DFT results

When the complex formed by Ca incorporated on the Al sublattice and Li incorporated on the Al sublattice in w-aluminium nitride (charge 0, spin 1/2, about C1 symmetry, nucleus: N with 1 N at 1.39 Å, 2 Al at 1.99 to 2.01 Å, 1 Li at 2.04 Å and 1 Ca at 2.48 Å, with the most spin) is calculated with r²SCAN on HSE06 geometries (remark: the sign means little, as η is near 1), the ¹⁴N nuclear quadrupole coupling constant is -3.91 MHz.